Calculated properties

compound  space group  functional  result
Mn2PdCl8  C2/m  r2SCAN+U+rVV10  electron density of states mass 13 m_e; effective density of conduction states at 300 K 1.2e+21 per cm³; distance to the next conduction band of its spin 1.14 eV; hole mass 23 m_e; hole density of states mass 21 m_e; effective density of valence states at 300 K 2.5e+21 per cm³
Ca3USc2As6  C2/m  r²SCAN  electron density of states mass 12 m_e; effective density of conduction states at 300 K 1e+21 per cm³; distance to the next conduction band 0.15 eV; hole mass 1.7 m_e; hole density of states mass 2.7 m_e; effective density of valence states at 300 K 1.1e+20 per cm³
C3H4N8O4  P-1  r2SCAN+rVV10  electron density of states mass 7.1 m_e; effective density of conduction states at 300 K 4.8e+20 per cm³; distance to the next conduction band 0.04 eV; hole mass 31 m_e; hole density of states mass 17 m_e; effective density of valence states at 300 K 1.8e+21 per cm³
CsRbPdF6  P3m1  r²SCAN  electron density of states mass 15 m_e; effective density of conduction states at 300 K 1.5e+21 per cm³; distance to the next conduction band 0.04 eV; hole mass 12 m_e; hole density of states mass 21 m_e; effective density of valence states at 300 K 2.4e+21 per cm³
K3La2SmTe6  C2/m  r2SCAN+rVV10  electron density of states mass 1.4 m_e; effective density of conduction states at 300 K 4.1e+19 per cm³; distance to the next conduction band 0.23 eV; hole mass 0.72 m_e; hole density of states mass 1.3 m_e; effective density of valence states at 300 K 3.6e+19 per cm³
Na4PrPu3S8  R-3m  r²SCAN  electron density of states mass 15 m_e; effective density of conduction states at 300 K 1.5e+21 per cm³; distance to the next conduction band of its spin 0.00 eV; distance to the conduction bottom of the other spin 0.78 eV; hole mass 45 m_e; hole density of states mass 17 m_e
Cs2PdCl2F4  I4/mmm  r²SCAN  electron density of states mass 1.7 m_e; effective density of conduction states at 300 K 5.6e+19 per cm³; distance to the next conduction band 0.71 eV; hole mass 3.8 m_e; hole density of states mass 7.3 m_e; effective density of valence states at 300 K 4.9e+20 per cm³
Cr2Am(P2O7)2  P-1  r2SCAN+U  electron density of states mass 9.0 m_e; effective density of conduction states at 300 K 6.8e+20 per cm³; distance to the next conduction band of its spin 0.00 eV; hole density of states mass 25 m_e; effective density of valence states at 300 K 3.1e+21 per cm³; distance to the next valence band of its spin 0.10 eV
BaAcNpN4  I4mm  r²SCAN  electron density of states mass 16 m_e; effective density of conduction states at 300 K 1.6e+21 per cm³; distance to the next conduction band 0.18 eV; hole mass 2.1 m_e; hole density of states mass 5.9 m_e; effective density of valence states at 300 K 3.6e+20 per cm³
SnSbSe  R-3m  r2SCAN+rVV10  electron density of states mass 1.4 m_e; effective density of conduction states at 300 K 4.2e+19 per cm³; distance to the next conduction band 0.41 eV; hole mass 0.49 m_e; hole density of states mass 1.1 m_e; effective density of valence states at 300 K 2.8e+19 per cm³
tricalcium silicate (Ca3SiO5)  P6_3mc  r²SCAN  electron density of states mass 0.50 m_e; effective density of conduction states at 300 K 8.9e+18 per cm³; distance to the next conduction band 1.35 eV; hole mass 1.8 m_e; hole density of states mass 9.1 m_e; effective density of valence states at 300 K 6.8e+20 per cm³
KLiHg2F8  P-1  r²SCAN  electron density of states mass 23 m_e; effective density of conduction states at 300 K 2.8e+21 per cm³; distance to the next conduction band of its spin 0.00 eV; hole mass 37 m_e; hole density of states mass 29 m_e; effective density of valence states at 300 K 3.9e+21 per cm³
C14H11N3O5  P-1  r2SCAN+rVV10  electron density of states mass 9.3 m_e; effective density of conduction states at 300 K 7.1e+20 per cm³; distance to the next conduction band 0.13 eV; hole mass 4.2 m_e; hole density of states mass 5.2 m_e; effective density of valence states at 300 K 3e+20 per cm³
Cs2MoO2F4  Cmc21  r²SCAN  electron density of states mass 27 m_e; effective density of conduction states at 300 K 3.6e+21 per cm³; distance to the next conduction band 0.00 eV; hole mass 21 m_e; hole density of states mass 21 m_e; effective density of valence states at 300 K 2.4e+21 per cm³
SrRhPuO6  P-31c  r²SCAN  electron density of states mass 12 m_e; effective density of conduction states at 300 K 1.1e+21 per cm³; distance to the next conduction band of its spin 0.04 eV; hole mass 3.9 m_e; hole density of states mass 6.6 m_e; effective density of valence states at 300 K 4.3e+20 per cm³
C14H21NO3Si  P-1  r2SCAN+rVV10  electron density of states mass 8.4 m_e; effective density of conduction states at 300 K 6.2e+20 per cm³; distance to the next conduction band 0.07 eV; hole mass 11 m_e; hole density of states mass 8.7 m_e; effective density of valence states at 300 K 6.5e+20 per cm³
A-type praseodymium(III) oxide  -  r²SCAN  electron density of states mass 1.3 m_e; effective density of conduction states at 300 K 3.6e+19 per cm³; distance to the next conduction band 1.46 eV; hole mass 2.1 m_e; hole density of states mass 2.8 m_e; effective density of valence states at 300 K 1.2e+20 per cm³
Ge3Te2Se  Pmmn  r2SCAN+rVV10  electron density of states mass 0.67 m_e; effective density of conduction states at 300 K 1.4e+19 per cm³; distance to the next conduction band 0.00 eV; hole mass 0.12 m_e; hole density of states mass 0.35 m_e; effective density of valence states at 300 K 5.3e+18 per cm³
ErPS  Pnma  r²SCAN  electron density of states mass 0.92 m_e; effective density of conduction states at 300 K 2.2e+19 per cm³; distance to the next conduction band 0.00 eV; hole mass 0.43 m_e; hole density of states mass 1.2 m_e; effective density of valence states at 300 K 3.1e+19 per cm³
CaRuBO5  C2/c  r²SCAN  electron density of states mass 1.8 m_e; effective density of conduction states at 300 K 6e+19 per cm³; distance to the next conduction band of its spin 0.02 eV; hole mass 1.6 m_e; hole density of states mass 2.7 m_e; effective density of valence states at 300 K 1.1e+20 per cm³
irarsite (IrAsS)  P2_13  r²SCAN  electron density of states mass 0.66 m_e; effective density of conduction states at 300 K 1.3e+19 per cm³; distance to the next conduction band 0.41 eV; hole mass 0.63 m_e; hole density of states mass 3.3 m_e; effective density of valence states at 300 K 1.5e+20 per cm³
LiBa2AgH6  Fm-3m  r²SCAN  electron density of states mass 1.2 m_e; effective density of conduction states at 300 K 3.4e+19 per cm³; distance to the next conduction band 0.03 eV; hole mass 0.28 m_e; hole density of states mass 0.59 m_e; effective density of valence states at 300 K 1.1e+19 per cm³
C36H42Cr  C2  r2SCAN+rVV10  electron density of states mass 8.0 m_e; effective density of conduction states at 300 K 5.7e+20 per cm³; distance to the next conduction band of its spin 0.07 eV; distance to the conduction bottom of the other spin 0.02 eV; hole density of states mass 9.3 m_e; effective density of valence states at 300 K 7.1e+20 per cm³
Na2AgPS4  Pmn2_1  r²SCAN  electron density of states mass 2.2 m_e; effective density of conduction states at 300 K 7.9e+19 per cm³; distance to the next conduction band 0.08 eV; hole mass 1.3 m_e; hole density of states mass 1.3 m_e; effective density of valence states at 300 K 3.9e+19 per cm³
Li2CuPa2S6  C2/m  r²SCAN  electron density of states mass 9.0 m_e; effective density of conduction states at 300 K 6.8e+20 per cm³; distance to the next conduction band of its spin 0.00 eV; hole density of states mass 19 m_e; effective density of valence states at 300 K 2.2e+21 per cm³; distance to the next valence band of its spin 0.74 eV
CrV5O12  C2  r2SCAN+U  electron density of states mass 1.2 m_e; effective density of conduction states at 300 K 3.2e+19 per cm³; distance to the next conduction band of its spin 0.29 eV; distance to the conduction bottom of the other spin 0.70 eV; hole mass 13 m_e; hole density of states mass 12 m_e
KLaZnS3  Pnma  r²SCAN  electron density of states mass 2.3 m_e; effective density of conduction states at 300 K 8.5e+19 per cm³; distance to the next conduction band 0.00 eV; hole mass 1.5 m_e; hole density of states mass 2.4 m_e; effective density of valence states at 300 K 9.5e+19 per cm³
RaSrP6  Cm  r²SCAN  electron density of states mass 0.26 m_e; effective density of conduction states at 300 K 3.4e+18 per cm³; distance to the next conduction band 0.60 eV; hole mass 0.39 m_e; hole density of states mass 1.1 m_e; effective density of valence states at 300 K 2.9e+19 per cm³
RbZnVCl6  C2  r2SCAN+U+rVV10  electron density of states mass 11 m_e; effective density of conduction states at 300 K 9e+20 per cm³; distance to the next conduction band of its spin 1.19 eV; hole mass 20 m_e; hole density of states mass 13 m_e; effective density of valence states at 300 K 1.2e+21 per cm³
BaBS3  P1  r2SCAN+rVV10  electron density of states mass 1.6 m_e; effective density of conduction states at 300 K 5.1e+19 per cm³; distance to the next conduction band 0.43 eV; hole mass 2.0 m_e; hole density of states mass 2.2 m_e; effective density of valence states at 300 K 8.5e+19 per cm³
CrAsS  P2_13  r²SCAN  electron density of states mass 3.9 m_e; effective density of conduction states at 300 K 2e+20 per cm³; distance to the next conduction band of its spin 0.00 eV; distance to the conduction bottom of the other spin 0.24 eV; hole mass 0.55 m_e; hole density of states mass 2.8 m_e
VBO4  P-1  r²SCAN  electron density of states mass 10 m_e; effective density of conduction states at 300 K 8.4e+20 per cm³; distance to the next conduction band 0.03 eV; hole mass 6.0 m_e; hole density of states mass 5.3 m_e; effective density of valence states at 300 K 3e+20 per cm³